{"compound": "non-crystalline SiOₓ of composition x = 1.5 (Si44O66 cell)", "system": "one N2 molecule, lowest-energy solute site in one amorphous cell, centred 3 Å from the nearest atom of the solute-free host, minimum solute–host separation r(N–O) = 2.96 Å", "method": "r²SCAN on r²SCAN+rVV10 geometries", "remark": "not checked against measurements; the glass is a bond-switching model; a lower site may be missing", "solution energy (from the free gas, negative if bound) [eV]": -0.06}
{"compound": "Ti2N", "space_group": "P42/mnm", "system": "Ir on N's site, rich limits set by the pure elements or spontaneous vacancies, ignoring other compounds", "method": "PBEsol on r²SCAN geometries", "remark": "not checked against measurements", "solution energy (Ti-rich, Ir from bulk Ir) [eV]": 2.78, "solution energy (N-rich, Ir from bulk Ir) [eV]": 7.20}
{"compound": "Ni3Si", "space_group": "Pm-3m, #221", "system": "vanadium interstitial defect", "method": "PBEsol on r²SCAN geometries", "remark": "not checked against measurements; it pushes an atom of Ni off its site", "solution energy (against bulk V) [eV]": 4.06}
{"compound": "W2C", "space_group": "P-31m, #162", "system": "substitutional Ta on the W site", "method": "DFT (r2SCAN)", "remark": "not checked against measurements", "solution energy (against bulk Ta and bulk W) [eV]": -1.18}
{"compound": "RhAl", "space_group": "Pm-3m, #221", "system": "substitutional Ru on the Al site", "method": "PBEsol on r²SCAN geometries", "remark": "not checked against measurements", "solution energy (against bulk Ru and bulk Al) [eV]": 3.79}
{"compound": "CoAl", "space_group": "Pm-3m", "system": "Ar trapped at a vacancy of Al, Ar next to 8 Co and 6 Al, including the vacancy's formation, Ar taken from Ar gas, removed Al referred to the pure element", "method": "PBEsol on rescaled r²SCAN geometries", "remark": "not checked against measurements; run without spin, though r2SCAN would give the crystal moments", "solution energy (without zero-point energy) [eV]": 9.23, "solution energy (with zero-point energy from r2SCAN) [eV]": 9.27}
{"compound": "NiSi", "space_group": "Pnma", "system": "Os on Ni's site", "method": "optB86b-vdW on r²SCAN geometries", "remark": "not checked against measurements", "solution energy (against bulk Os and bulk Ni) [eV]": 0.47}
{"compound": "an extra Rh atom in organosilicate glass (SiCOH) with CH2 as a quarter of its bridges", "system": "charge +1, Fermi level at mid-gap, mean over cells' lowest sites", "method": "PBEsol on r²SCAN geometries", "remark": "not checked against measurements; the glass is a bond-switching model; this method may prefer other sites", "solution energy (against bulk Rh) [eV]": 4.79, "solution energy (against a free Rh atom) [eV]": -1.89}
{"compound": "a-SiOₓ with x = 1.5 and one extra Y atom", "system": "charge q = +3, E_F − E_VBM = E_g/2, mean of the per-cell minimum-energy sites", "method": "DD-PBE0 on r²SCAN geometries", "remark": "not checked against measurements; the glass is a bond-switching model; the glass settled further in some cells", "solution energy (against a free Y atom) [eV]": -1.59}
{"compound": "Ti3SiC2", "space_group": "P63/mmc, #194", "system": "substitutional Zr on the Ti site, energetically preferred site among the inequivalent ones", "method": "RPBE on r²SCAN geometries", "remark": "not checked against measurements", "solution energy (against bulk Zr and bulk Ti) [eV]": 0.31}
{"compound": "ZrB2", "space_group": "P6/mmm, #191", "system": "substitutional Na on the Zr site", "method": "optB86b-vdW on r²SCAN geometries", "remark": "not checked against measurements; may not be converged with the cell's size", "solution energy (against bulk Na and bulk Zr) [eV]": 4.29}
{"compound": "VSi2", "space_group": "P6222, #180", "system": "O bound to the V vacancy, O uptake from H2O with H2 evolution, at a site bordered by 3 Si, counting the cost of creating the vacancy by moving one V to its elemental phase", "method": "r²SCAN+rVV10 on rescaled r²SCAN geometries", "remark": "not checked against measurements", "solution energy (without zero-point energy) [eV]": 4.08, "solution energy (with zero-point energy from r2SCAN) [eV]": 3.86}